First-principles data

compound & symmetry & system & functional & surface formation energy [J/m2] \\
\hline
Cs$_2$N$_2$F & No. 12 & (1 1 1) slab & r2SCAN meta-GGA & 0.13 \\